WC run on ScAl2N3 in I-4m2, +1% uniaxial strain along [001] finished: computed bandgap = 2.31 eV
HSE06 run on Nb2WRuC4 in P3m1 finished: electronic density of states near the Fermi level (within about 0.2 eV) = 0.319 states/eV per atom
HSE06 run on Ag4Si in I-42m finished: mean atomic volume = 18.4 Å³ per atom
HLE16 run on NaAlAsH in P63mc, at 3 GPa finished: one-third of the trace of the high-frequency dielectric tensor = 5.320, mean long-wavelength refractive index = 2.307, double refraction (ne − no) = -0.497